DFT results

LDA (VWN) gives ordered Mg0.5Cd0.5Se (P4/mmm) a near-Fermi-level density of states (DOS, window half-width ≈ 0.2 eV) of 0.171 states/eV per atom and an average band velocity magnitude at EF of 3.519 10⁵ m/s. PBEsol predicts that strontium ferromolybdate (I4/m) has a heat of formation of -2.42 eV atom⁻¹. SOGGA gives HgIn4Sb4S (R3m) a calculated band gap of 0.00 eV. r²SCAN+D3(BJ)-ATM gives Sr2GaP2O8F2 (P21/c) (-0.75% biaxial strain in the (001) plane) an energy relative to the unstrained structure of 0.724 meV/atom and an average in-plane stress (tensile positive) of -1.225 GPa. RPA@PBEsol gives Ti4MnPd3 (P4/mmm) (remark: doubtful: it includes the strain energy of another functional's geometry) a heat of formation of -0.51 eV atom⁻¹. SevenNet-l3i5 (machine-learned potential) predicts that ThCr2Si2-type NpFe2Ge2 has an atomic volume of 15.5 Å3/atom. rev-vdW-DF2 predicts that ZnAs2F12 (P-1) (at 6 GPa) (remark: doubtful) has a hole conductivity effective mass (directional harmonic mean) of 3.616 m0. r²SCAN gives NbVB2 (P21/m) (P21/m order with 40% unlike pairs) an atomic volume of 10.3 Å3/atom. r²SCAN+D3(BJ)+SOC gives Ta5Ti3 (Im-3m) (on the lattice of Ta5W3) a calculated band gap of 0.00 eV. r²SCAN predicts that Ba2CdN2 (I4/mmm) (-0.5% uniaxial strain along [110]) (remark: doubtful) has a conduction-band effective mass of 0.78 m0. rMS-RPBEl predicts that MgTi3Fe4 (R-3m) (remark: doubtful) has a total magnetic moment per atom of 0.45 Bohr magnetons per atom. optB88-vdW gives IrCuAl2 (Cmme) (at 1.5 GPa) an atomic volume of 13.7 Å3/atom. r²SCAN predicts that ordered Si0.5Ge0.25Sn0.25 (Pmm2) (+1.5% biaxial strain in the (001) plane) has an atomic volume of 24.5 Å3/atom. r²SCAN gives Hf3PbO (Cmcm) (-2% biaxial strain in the (010) plane) an atomic volume of 17.7 Å3/atom. PBEsol+DMFT gives Pt2NiAl4 (R-3m) a largest local d moment surviving at long times in the paramagnet of 0.092 Bohr magnetons, a largest instantaneous d-electron local moment of 0.960 Bohr magnetons and an effective mass enhancement of 1.109. r²SCAN predicts that Ti3Au5 (P4/mmm) (+0.75% shear strain between [001] and [100]) has a near-Fermi-level density of states (DOS, window half-width ≈ 0.2 eV) of 0.595 states/eV per atom, a spin polarisation of the electronic states near the Fermi level of 24.31 %, a maximum site-projected spin moment of 0.728 Bohr magnetons, an energy relative to the unstrained structure of 0.206 meV/atom and a τ of 0.523 GPa. When unstrained HgGa2Se4 (thiogallate, I-4) is measured, the smallest direct gap is 1.95 eV (300 K, optical). PBEsol predicts that defect chalcopyrite HgGa2Se4 (I-4) (+1% uniaxial strain along [001]) has a calculated minimum direct band gap of 0.932 eV. r²SCAN gives ZnInPO (Pmc21) a near-Fermi-level density of states (DOS, window half-width ≈ 0.2 eV) of 0.048 states/eV per atom. PBEsol+DMFT gives In2PbMnCl6 (R-3) a largest local d moment surviving at long times in the paramagnet of 4.849 Bohr magnetons and a largest instantaneous d-electron local moment of 4.864 Bohr magnetons. HSE06 predicts that cubic perovskite rubidium calcium hydride (+1.6% biaxial strain in the (001) plane) has a calculated minimum direct band gap of 4.473 eV, an energy relative to the unstrained structure of 1.500 meV/atom and an average in-plane stress (tensile positive) of 0.881 GPa. mBJ predicts that hafnium germanate (Cmmm) has a hole conductivity effective mass (directional harmonic mean) of 1.957 m0. PBEsol predicts that PtNi3Ge2 (P4mm) has a heat of formation of -0.37 eV atom⁻¹. r²SCAN gives HfZrTiO6 (P3m1) a hole conductivity effective mass (directional harmonic mean) of 0.712 m0. optB88-vdW predicts that TaZn7 (Fm-3m) (-1.5% uniaxial strain along [111]) has a calculated band gap of 0.00 eV. PBEsol gives CoNi2InSb (P-6m2) a bulk modulus K of 147 GPa. WC predicts that Fe2CdSi (P4/mmm) has an atomic volume of 12.7 Å3/atom. HSE06@PBE predicts that scheelite-type barium tungstate (-1.5% biaxial strain in the (001) plane) has a calculated minimum direct band gap of 6.595 eV. PET-MAD-S 1.6+D3(BJ) (machine-learned potential) predicts that C8H7NO2 (P21) has a lowest zone-centre optic mode frequency (negative when imaginary) of 48.91 cm⁻¹. r²SCAN predicts that GdCoAl4 (Cmcm) has a total magnetic moment per atom of 1.17 Bohr magnetons per atom. r²SCAN predicts that CaSiBr6 (R-3) has an atomic volume of 28.8 Å3/atom. PET-MAD-S 1.6 (machine-learned potential) gives ordered CdS0.75Te0.25 (Cmmm) a lowest zone-centre optic mode frequency (negative when imaginary) of 20.39 cm⁻¹. r²SCAN+D3(BJ) gives Ta2WVS8 (Imm2) (at 1 GPa) a cell length a of 3.240 Å, a lattice constant b of 24.01 Å, a c-axis length of 5.617 Å, a density ρ of 6.485 g/cm³, a mean nearest-neighbour (NN) spacing of 2.410 Å and a shortest W–X distance (X in the first shell) of 2.392 Å.